Calculated properties

Within AMSET without the carriers' screening of phonons (r2SCAN's bands fitted to HSE06's, with spin-orbit coupling), Na₂CdSnS₄ (I4̄, tetragonal) is found to have an AMSET electron drift mobility at T = 900 K of 12 cm² V⁻¹ s⁻¹, an n-type PF_max at 900 K calculated with AMSET of 2.4 μW/(cm K²), an n-type Seebeck coefficient S (10¹⁹ cm⁻³, 900 K, AMSET) of -297 μV K⁻¹, a maximum figure of merit zT under electron doping at 900 K using an assumed lattice thermal conductivity of 0.19, an electron mobility μe at 900 K along the second-highest-mobility axis (AMSET) of 12 cm² V⁻¹ s⁻¹ and a Fröhlich scattering rate for electrons in the pristine material at 900 K of 357.5 per ps.
The (210) surface of ScPdSi (Pnma) was studied in r2SCAN meta-GGA, where its workfunction equals 4.35 eV.
In3S2 (R-3m) (spin-orbit: if heavy) was studied in r2SCAN meta-GGA, where its ωln equals 9.0 meV, its clean-limit λL (r2SCAN, SOC-corrected where applicable) equals 83 nm, its ξ0 (clean limit, r2SCAN + any SOC correction) equals 611 nm, its superconducting gap variation across the Fermi surface (r2SCAN, SOC-corrected where applicable) equals 22 % and its λ⟨ω²⟩ (r2SCAN, with any SOC correction) equals 101 meV².
Within Boltzmann equation in r2SCAN, Ag₂MgGeO₄ (Pc, monoclinic) (temperature: 300) is found to have a r2SCAN BTE lattice thermal conductivity at 300 K, averaged over x, y and z of 0.77 W/m·K, a lowest principal lattice thermal conductivity at 300 K from the phonon Boltzmann equation with r2SCAN force constants of 0.67 W/m·K, a lattice thermal conductivity anisotropy ratio κ_max/κ_min at 300 K (BTE, r2SCAN) of 1.25, a r2SCAN average phonon linewidth-to-frequency ratio at 300 K of 7.3 % and a fraction of the phonon thermal conductivity carried by interband tunneling at 300 K (r2SCAN BTE) of 48.07 %.